{"compound": "Ti4AuC2P", "space_group": "No. 187", "method": "r2SCAN", "interband ε2 (0.5 eV)": 61, "interband ε2 (0.75 eV)": 40, "interband ε2 (1 eV)": 37, "interband ε2 (1.25 eV)": 28, "interband ε2 (1.5 eV)": 19, "interband ε2 (2 eV)": 12}